Crystal	Symmetry	Method	Elastic tensor component C11 [GPa]	Elastic tensor component C12 [GPa]	Elastic tensor component C13 [GPa]	Elastic tensor component C33 [GPa]	Elastic tensor component C44 [GPa]
hexagonal VMoSe₂S₂	P-6m2, hexagonal	r2SCAN+rVV10	174	37.8	14.6	44.9	13.0